We ran r²SCAN shifted to the HSE06 gap on SrMgUO5 in C2/c, No. 15 and found that its direct-transition absorption onset at α = 1 × 10⁴ cm⁻¹ is 4.47 eV, its calculated excess of the optical onset over the energy gap is 0.42 eV, its direct-transition absorption onset at α = 10 × 10⁴ cm⁻¹ is 4.93 eV, its coefficient of direct absorption for 589 nm light is 0.00 per μm and its theoretical maximum power conversion efficiency of a 0.5 μm thick solar cell from direct absorption is 0.0 %. When Tl4YCl7 in C2/m is calculated with r²SCAN+rVV10 shifted to the HSE06 gap, the direct-transition absorption onset at α = 1 × 10⁴ cm⁻¹ is 4.27 eV, the calculated excess of the optical onset over the energy gap is 0.38 eV, the direct-transition absorption onset at α = 10 × 10⁴ cm⁻¹ is 4.42 eV, the coefficient of direct absorption for 589 nm light is 0.00 per μm and the theoretical maximum power conversion efficiency of a 0.5 μm thick solar cell from direct absorption is 0.0 %. We ran r²SCAN+rVV10 shifted to the HSE06 gap on C30H48O2 in P-1 and found that its direct-transition absorption onset at α = 1 × 10⁴ cm⁻¹ is 3.85 eV, its calculated excess of the optical onset over the energy gap is 0.01 eV, its direct-transition absorption onset at α = 10 × 10⁴ cm⁻¹ is 3.86 eV, its coefficient of direct absorption for 589 nm light is 0.00 per μm and its theoretical maximum power conversion efficiency of a 0.5 μm thick solar cell from direct absorption is 0.2 %. We ran r²SCAN shifted to the HSE06 gap on HfSnGe2O7 in C2 and found that its direct-transition absorption onset at α = 1 × 10⁴ cm⁻¹ is 4.11 eV, its calculated excess of the optical onset over the energy gap is 0.05 eV, its direct-transition absorption onset at α = 10 × 10⁴ cm⁻¹ is 4.40 eV, its coefficient of direct absorption for 589 nm light is 0.00 per μm and its theoretical maximum power conversion efficiency of a 0.5 μm thick solar cell from direct absorption is 0.0 %. When C24H34N4NiS4 in P-1, No. 2 is calculated with r²SCAN+rVV10 shifted to the HSE06 gap, the direct-transition absorption onset at α = 1 × 10⁴ cm⁻¹ is 4.06 eV, the calculated excess of the optical onset over the energy gap is 0.45 eV, the direct-transition absorption onset at α = 10 × 10⁴ cm⁻¹ is 4.19 eV, the coefficient of direct absorption for 589 nm light is 0.00 per μm and the theoretical maximum power conversion efficiency of a 0.5 μm thick solar cell from direct absorption is 0.1 %. When C8H4O4Zn in P2_1/c, No. 14 is calculated with r²SCAN+rVV10 shifted to the HSE06 gap, the direct-transition absorption onset at α = 1 × 10⁴ cm⁻¹ is 4.76 eV, the calculated excess of the optical onset over the energy gap is 0.00 eV, the direct-transition absorption onset at α = 10 × 10⁴ cm⁻¹ is 4.98 eV, the coefficient of direct absorption for 589 nm light is 0.00 per μm and the theoretical maximum power conversion efficiency of a 0.5 μm thick solar cell from direct absorption is 0.0 %. We ran r²SCAN shifted to the HSE06 gap on RbYMo2O8 in P-3m1, No. 164 and found that its direct-transition absorption onset at α = 1 × 10⁴ cm⁻¹ is 5.64 eV, its calculated excess of the optical onset over the energy gap is 0.09 eV, its direct-transition absorption onset at α = 10 × 10⁴ cm⁻¹ is 5.78 eV, its coefficient of direct absorption for 589 nm light is 0.00 per μm and its theoretical maximum power conversion efficiency of a 0.5 μm thick solar cell from direct absorption is 0.0 %. We ran r²SCAN+U shifted to the HSE06 gap on Rb3UF7 in Cm, No. 8 and found that its direct-transition absorption onset at α = 1 × 10⁴ cm⁻¹ is 6.62 eV, its calculated excess of the optical onset over the energy gap is 3.02 eV, its direct-transition absorption onset at α = 10 × 10⁴ cm⁻¹ is 7.64 eV, its coefficient of direct absorption for 589 nm light is 0.00 per μm and its theoretical maximum power conversion efficiency of a 0.5 μm thick solar cell from direct absorption is 0.0 %. We ran r²SCAN shifted to the HSE06 gap on Mg2GaO2(BO3) in Pbam, No. 55 and found that its direct-transition absorption onset at α = 1 × 10⁴ cm⁻¹ is 6.25 eV, its calculated excess of the optical onset over the energy gap is 0.17 eV, its direct-transition absorption onset at α = 10 × 10⁴ cm⁻¹ is 7.20 eV, its coefficient of direct absorption for 589 nm light is 0.00 per μm and its theoretical maximum power conversion efficiency of a 0.5 μm thick solar cell from direct absorption is 0.0 %. We ran r²SCAN+rVV10 shifted to the HSE06 gap on Rb3Tl2InCl6 in C2/m and found that its direct-transition absorption onset at α = 1 × 10⁴ cm⁻¹ is 4.17 eV, its calculated excess of the optical onset over the energy gap is 0.40 eV, its direct-transition absorption onset at α = 10 × 10⁴ cm⁻¹ is 4.54 eV, its coefficient of direct absorption for 589 nm light is 0.00 per μm and its theoretical maximum power conversion efficiency of a 0.5 μm thick solar cell from direct absorption is 0.0 %. When Li2IBr in P3m1, No. 156 is calculated with r²SCAN+rVV10 shifted to the HSE06 gap, the direct-transition absorption onset at α = 1 × 10⁴ cm⁻¹ is 5.29 eV, the calculated excess of the optical onset over the energy gap is 0.12 eV, the direct-transition absorption onset at α = 10 × 10⁴ cm⁻¹ is 6.59 eV, the coefficient of direct absorption for 589 nm light is 0.00 per μm and the theoretical maximum power conversion efficiency of a 0.5 μm thick solar cell from direct absorption is 0.0 %. We ran r²SCAN shifted to the HSE06 gap on LaAgO2 in R-3m and found that its direct-transition absorption onset at α = 1 × 10⁴ cm⁻¹ is 4.28 eV, its calculated excess of the optical onset over the energy gap is 0.05 eV, its direct-transition absorption onset at α = 10 × 10⁴ cm⁻¹ is 4.36 eV, its coefficient of direct absorption for 589 nm light is 0.00 per μm and its theoretical maximum power conversion efficiency of a 0.5 μm thick solar cell from direct absorption is 0.0 %. We ran r²SCAN shifted to the HSE06 gap on Sr2AgAuO4 in C2/m and found that its direct-transition absorption onset at α = 1 × 10⁴ cm⁻¹ is 2.93 eV, its calculated excess of the optical onset over the energy gap is 0.35 eV, its direct-transition absorption onset at α = 10 × 10⁴ cm⁻¹ is 2.99 eV, its coefficient of direct absorption for 589 nm light is 0.00 per μm and its theoretical maximum power conversion efficiency of a 0.5 μm thick solar cell from direct absorption is 4.8 %. We ran r²SCAN shifted to the HSE06 gap on RbKTeO3 in P321, No. 150 and found that its direct-transition absorption onset at α = 1 × 10⁴ cm⁻¹ is 4.93 eV, its calculated excess of the optical onset over the energy gap is 0.20 eV, its direct-transition absorption onset at α = 10 × 10⁴ cm⁻¹ is 4.98 eV, its coefficient of direct absorption for 589 nm light is 0.00 per μm and its theoretical maximum power conversion efficiency of a 0.5 μm thick solar cell from direct absorption is 0.0 %. When CaMo2O4 in Pnma, No. 62 is calculated with r²SCAN+U shifted to the HSE06 gap, the direct-transition absorption onset at α = 1 × 10⁴ cm⁻¹ is 3.00 eV, the calculated excess of the optical onset over the energy gap is 0.17 eV, the direct-transition absorption onset at α = 10 × 10⁴ cm⁻¹ is 3.46 eV, the coefficient of direct absorption for 589 nm light is 0.00 per μm and the theoretical maximum power conversion efficiency of a 0.5 μm thick solar cell from direct absorption is 4.5 %. We ran r²SCAN+U+rVV10 shifted to the HSE06 gap on NaAgCoBr4 in I-4, No. 82 and found that its direct-transition absorption onset at α = 1 × 10⁴ cm⁻¹ is 3.68 eV, its calculated excess of the optical onset over the energy gap is 0.10 eV, its direct-transition absorption onset at α = 10 × 10⁴ cm⁻¹ is 4.38 eV, its coefficient of direct absorption for 589 nm light is 0.00 per μm and its theoretical maximum power conversion efficiency of a 0.5 μm thick solar cell from direct absorption is 0.6 %.